cristobalite-like germanium(IV) selenide (I-42d), Mn_Ge defect; DFT-HSE06; distance from the Mn atom to its nearest neighbour, Se (charge 0) 2.39 Å; displacement of the Mn atom from the lattice site (charge 0) 0.24 Å; distance from the Mn atom to its nearest neighbour, Se (charge -1) 2.44 Å; displacement of the Mn atom from the lattice site (charge -1) 0.02 Å; distance from the Mn atom to its nearest neighbour, Se (charge -2) 2.51 Å; displacement of the Mn atom from the lattice site (charge -2) 0.01 Å